We ran r²SCAN+rVV10 on MgBe3NOF9 in P3c1 and found that its G is 28 GPa and its Young's modulus is 73 GPa.
When MoNaO<sub>2</sub> in P-1, #2 is calculated with DFT-HSE06, the E<sub>form</sub> is -1.8 eV per atom.
We ran DFT-r2SCAN on TaNbMoSi6 in P2 and found that its atomic volume is 14 Å^3/atom.
We ran r²SCAN+rVV10 on the (221) facet of ZnCd<sub>2</sub>Te<sub>3</sub> in P4<sub>2</sub>/mmc, #131 (remark: perhaps lowered by a distortion) and found that its surface energy per unit area is 0.2 J m⁻².
When AlVFe<sub>2</sub> in P4/mmm, #123 is calculated with DFT-r2SCAN (remark: the magnetic order is undecided), the net spin moment is 0.0 μB per atom.
We ran Boltzmann equation in r²SCAN+U on CmVO<sub>4</sub> in P2<sub>1</sub>/c, #14 (temperature: 600) (remark: without scattering by spins) and found that its r2SCAN+U direction-averaged lattice thermal conductivity κ<sub>L</sub> at 600 K is 1.38 W/(m·K), its r2SCAN+U BTE phonon thermal conductivity κ<sub>ph</sub> in the direction of poorest heat conduction at 600 K is 1.29 W/(m·K) and its ratio of κ<sub>ph</sub> along the most conductive direction to that along the least conductive (600 K, Boltzmann equation, r²SCAN+U) is 1.19.
We ran DFT-r2SCAN on the (10-13) surface of MnRhSn in P63/mmc and found that its surface energy per unit area is 1.2 J m⁻².
We ran r²SCAN, with independent particles on Al<sub>3</sub>Mo<sub>4</sub>Ge<sub>5</sub> in P1, #1 (gap: HSE06, wavelength: 365, period: 100, width: 30, height: 150) and found that its thin-film refractive index (n) at λ = 365 nm is 4.00 and its k (film, λ = 365 nm) is 2.34.